Computed values

crystal; space group; system; theory; remark; result
α-quartz silica; -; N(O)-As(Si) pair, charge +1, spin 1/2, about C1 symmetry, nucleus: O with 2 Si at 1.60 to 1.63 Å, 2.76 Å from the atom with the most spin; HSE06; -; "¹⁷O Fermi contact term -0.37 MHz; electron–nuclear dipolar coupling constant T for ¹⁷O (A∥ = A_iso + 2T) -2.14 MHz; ¹⁷O nuclear quadrupole coupling e²Qq/h -5.21 MHz; asymmetry parameter of the electric-field-gradient (EFG) tensor 0.20; Voronoi spin population of the atom 0.010 electrons; site-projected net spin of p character (PAW sphere) 0.009 electrons"
monoclinic hafnium oxide; P21/c; Co(Hf) center, charge -1, spin 2, about C1 symmetry, nucleus: O with 3 Hf at 2.12 to 2.21 Å and 1 Co at 2.26 Å, 2.26 Å from the atom with the most spin; r2SCAN on HSE06 geometries; in a test radical the isotropic part was over 25% off the all-electron value; "¹⁷O Fermi contact term -9.85 MHz; electron–nuclear dipolar coupling constant T for ¹⁷O (A∥ = A_iso + 2T) -3.08 MHz"